Simulation summary

| formula | system | theory | remark | energy to remove a neutral Br atom to infinity without relaxation [eV] |
|---|---|---|---|---|
| p(2×2)-reconstructed Si(100) slab (initially adsorbate-free, tilted dimers) with HBr added at an areal density of 0.8 nm⁻² | recoil ejection of Br from the surface, kick along the outward normal to the Br atom, which has 1 Br-Si bond to the surface and is outermost, 1.18 nm² cell at 0 K | PBEsol on r2SCAN geometries | the same calculation in r2SCAN missed its lab check on differences between elements' cohesive energies | 3.81 |